1. Ti2Cr2C3N in R-3m, (11-20) face, 4.4 Å thick: r2SCAN+rVV10 vacuum work function 4.2 eV
2. Y6MnAs2 in P-62m, (10-10) face, 20.2 Å thick: r2SCAN vacuum work function 3.1 eV
3. Ta5W in Cmmm, (010) face, 20.8 Å thick: PBEsol vacuum work function 4.9 eV
4. NbV2Ga2 in C2/m, (001) surface, 4.8 Å film: PBEsol vacuum work function 3.6 eV
5. BaSr2Zn in P4mm, (110) face, 8.5 Å thick: r2SCAN vacuum work function 2.6 eV
6. Nb, (111) film, about 11 Å thick: PBEsol vacuum work function 4.3 eV
7. Co2PtNi3Al6, (100) slab, ~12 Å thick ({102} of the parent tetragonal lattice), outermost Co replaced by Ru: HSE06 (remark: doubtful) vacuum work function 4.8 eV
8. Sc4Ni2GaGe4 in C2/m, (110) face, 7.6 Å thick: HSE12s vacuum work function 3.3 eV
9. TiRu4Ge3 in I4/mmm, (100) face, 6.4 Å thick: HSE06 vacuum work function 4.6 eV
10. Ru5Ir4 in I4/mmm, (100) surface, 12.1 Å film: PBEsol vacuum work function 4.6 eV
11. TiVO4 in Pmc21, (110) face, 10.4 Å thick: PBEsol vacuum work function 5.1 eV
12. NbZnGa in P4/nmm, (100) face, 7.3 Å thick: HSE06 vacuum work function 4.4 eV
13. CaPtAl2 in R3m, (11-20) face, 8.6 Å thick: r2SCAN+SOC vacuum work function 3.9 eV
14. YNi4Sb2 in P42/mnm, (001) face, 10.0 Å thick: PBEsol vacuum work function 4.3 eV
15. Cu2Al in I41/amd, (001) surface, 16.7 Å film: HSE06 vacuum work function 4.5 eV
16. Mo5Al3 in I4/mcm, (001) face, 8.8 Å thick: PBEsol vacuum work function 4.4 eV
17. IrRhZnGa in F-43m, (110) face, 4.2 Å thick: PBEsol vacuum work function 5.0 eV
18. Ti2Co2Pd in P4/mbm, (100) face, 13.5 Å thick: HSE06 vacuum work function 3.9 eV
19. Mn3N2 in R-3c, (0001) face, 6.8 Å thick: PBEsol vacuum work function 5.4 eV
20. Ta5Mn4Rh in P4/mmm, (110) face, 8.5 Å thick: r2SCAN vacuum work function 4.6 eV
21. Ba5Sr4Mg in P4/mmm, (101) surface, 8.6 Å film: r2SCAN vacuum work function 2.4 eV
22. rock-salt NpAs, (001) face, 5.7 Å thick: LDA vacuum work function 4.4 eV
23. SrAgCu in P-6m2, (11-20) surface, 11.2 Å film: PBEsol vacuum work function 3.2 eV
24. MgTi2Mo in P4/mmm, (110) face, 11.4 Å thick: r2SCAN+rVV10 vacuum work function 4.4 eV
25. BiIn3Te6, neutral Te vacancy (site 4 of 6) in a sheet, 40-atom cell: PBEsol (remark: doubtful) vacuum work function 4.8 eV
26. FeCo5 in Cmmm, (010) face, 10.5 Å thick: r2SCAN vacuum work function 4.4 eV
27. ordered VSnS1.5Se2.5, neutral sulfur vacancy defect (site 1 of 3) in a sheet, 36-atom simulation cell: r2SCAN (remark: doubtful) vacuum work function 5.7 eV
28. YNbSi in I4/mmm, (100) surface, 5.9 Å film: PBEsol vacuum work function 3.8 eV
29. Ti4AuIn3 in P4/mmm, (110) face, 6.2 Å thick: PBEsol vacuum work function 4.2 eV
30. NdRh2P2 in P4/nmm, (100) face, 4.1 Å thick: PBEsol vacuum work function 3.9 eV
31. VNiGa in P-6m2, (11-20) face, 8.1 Å thick: HSE03 vacuum work function 4.7 eV
32. RuNi in P3m1, (11-20) surface, 6.6 Å film: PBEsol vacuum work function 4.6 eV